Simulation summary

Formula  Symmetry  Functional  Result
Ba2PBr  R-3m  r²SCAN+rVV10  formation energy per atom -1.85 eV atom⁻¹
Mg2VN3  Cmc21  DD-r²SCANH  E_g^dir − E_g (DD-r2SCANH) 0.36 eV
Ag2SiS3  Cmc21, no. 36  r2SCAN  high-frequency dielectric constant ε_∞ (r2SCAN) 6.09
BiCa2Cl  R-3m, no. 166  HSE06  computed minimum direct energy gap 0.97 eV